{"compound": "a-InGaZnO4 obtained at a quenching rate of 270 K ps⁻¹", "system": "In atom (neighbours O at 2.04, 2.10, 2.23, 2.29, 2.33 and 2.63 Å; nearest metal Ga at 2.92 Å; 3.8 Å from the defect) at an O vacancy (charge +2; the missing O was bonded to 1 In, 1 Ga and 1 Zn; nearest metals Ga at 1.7 Å, Zn at 2.4 Å, In at 2.9 Å, Zn at 3.1 Å and In at 3.6 Å)", "method": "r2SCAN ΔSCF", "remark": "not checked against measurements; a learned potential made the glass; the structure isn't a minimum in HSE06; without the cell's charged background, about 0.2 eV higher per unit of positive charge", "In 3d core-level shift (CLS) from the mean In binding energy in the pristine film [eV]": 0.33}